Calculated properties

At the PET-MAD-S 1.6 (machine-learned potential) level, Ba3Ag2Au2In2 in Cm shows a Hill shear modulus of 15.75 GPa, an E_Hill of 41.71 GPa, a maximum zone-centre phonon frequency ω_max of the modelled cell of 140.6 cm^-1, an alloy formation enthalpy from the C2/m parent compounds Ba3Au4In2 and Ba3Ag4In2 of -1.514 meV atom⁻¹, a VRH Poisson's ratio of 0.324 and an aggregate compressional wave velocity V_P of 2.791 km/s.

According to r2SCANh, K5RbP2 in P3m1 has a calculated largest spacing between adjacent energy levels near the Fermi level of 0.919 eV and a calculated ε(lowest unoccupied) − ε(highest occupied) of 0.919 eV.

According to DD-r2SCANH, substitutional boron on the carbon site (BC) (site 2 of 4) in NaC4N3 in P-1 (dopant: B, 12.5%) (remark: doubtful: the run may have ended in a false, metastable or unconverged electronic or spin state) has a calculated largest spacing between adjacent energy levels near the Fermi level of 3.279 eV, a net spin magnetisation per cell of 0.500 μ_B and a highest spin magnetic moment among all atomic sites of 0.408 μ_B.

At the DFT-r2SCAN level, substitutional cobalt on the arsenic site (CoAs) in famatinite-type Cu3AsSe4 (1 in every 4 substituted) shows a substitutional energy of -0.32 eV.

At the DFT-r2SCAN level, CoTiGeSi(100) surface in Pmn2_1 (5.7 Å thick) shows a calculated VBM–CBM gap of 0.00 eV.

According to DFT-r2SCAN, Bi3La4Mg4SbO2 in Amm2 has an avg. distance from Bi to its 9 NNs of 3.214 Å.

According to MACE-MPA-0 (machine-learned potential), substitutional niobium on the hafnium site (NbHf) (site 5 of 5) in Hf5Se7Te3 in P3m1 (1 in every 15 substituted) (remark: doubtful: it includes the strain energy of another functional's geometry) has a substitutional energy of 1.57 eV.

According to DFT-PBEsol, Pd4Sr2As3Sb in P-4m2 has a near-Fermi-level density of states (DOS, window half-width ≈ 0.4 eV) of 0.493 states/eV per atom.

At the DFT-PBEsol level, In5Pt(100) surface in P2_1/m (4.2 Å thick) shows a γ_surf of 0.71 J/m^2.

According to DFT-r2SCAN, a (100)-oriented film of RuWV (around 8 Å in thickness) has an E_vac − E_F of 3.95 eV.

At the DFT-r2SCAN level, Lu2Ge2O7(110) surface in C2/m (10.7 Å thick) shows a calculated E_g (direct) of 4.194 eV.

According to DFT-PBEsol, substitutional antimony on the hafnium site (SbHf) (site 1 of 2) in TiHf2Pb3O9 in P3m1 (1 in every 4 substituted) (remark: doubtful: the cell isn't fully relaxed) has a net spin magnetisation per cell of 0.877 μ_B and a highest spin magnetic moment among all atomic sites of 0.198 μ_B.

At the PBEsol+SOC level, a (0001) film of Ca3Mg4Y2 (about 10 Å thick (on the ordered crystal's own axes), with Ba for the outermost Ca) shows a near-Fermi-level density of states (DOS, window half-width ≈ 0.2 eV) of 1.214 states/eV per atom.

According to r2SCAN+SOC, the neutral nitrogen interstitial (N_i) in Al11RuY in P-1 (26 atoms per supercell) has a near-Fermi-level density of states (DOS, window half-width ≈ 0.4 eV) of 0.352 states/eV per atom.

At the DFT-r2SCAN level, the (100) surface of CaPd4Bi2 in P42/mnm (4.0 Å film) shows a near-Fermi-level density of states (DOS, window half-width ≈ 0.2 eV) of 0.761 states/eV per atom.

According to DFT-HSE06, a neutral S-on-Te antisite (site 1 of 2) in Sn4AsTe2S in P2/m (32-atom cell) has a near-Fermi-level density of states (DOS, window half-width ≈ 0.4 eV) of 0.324 states/eV per atom.

At the DFT-PBEsol level, a neutral Hf vacancy in MgHfNi2Bi2 in Fdd2 (24-atom cell, from the pure elements) shows a defect formation energy of 2.28 eV.

At the DFT-PBEsol level, neutral tin on the tellurium site (SnTe) (site 6 of 7) in Sn4Ge4SeTe7 in P1 (32-atom host supercell, chemical potentials taken from the elemental phases) (remark: doubtful) shows a defect formation energy of 1.03 eV.

At the DFT-r2SCAN level, substitutional silicon on the platinum site (SiPt) (site 2 of 2) in Pt3Fe in P4/mmm (1 in every 24 substituted) shows a lattice parameter a of 3.916 Å, a c-axis length of 3.800 Å, a mean dopant-site bond length (CN = 12) of 2.709 Å and a per-atom volume change ΔV/V_0 of -0.535 %.

According to DFT-r2SCAN, Pb substituting for Ta in TaPd2 in Immm (1 in 9) has a substitutional energy of 1.53 eV.

At the PET-OMat-S (machine-learned potential) level, SnIn5As3Te in P1 shows a Debye temperature from elastic constants of 199.8 K.

At the DFT-HSE06 level, La5GeSe4 in I4/m shows a near-Fermi-level density of states (DOS, window half-width ≈ 0.4 eV) of 0.395 states/eV per atom.

According to DFT-HSE06, PdCsBr3(010) surface in C2/m (10.7 Å thick) has an electron affinity (EA) of 4.26 eV.

According to HISS, Ru7Mo(11-20) surface in P-6m2 (4.1 Å thick) has a near-Fermi-level density of states (DOS, window half-width ≈ 0.2 eV) of 0.485 states/eV per atom.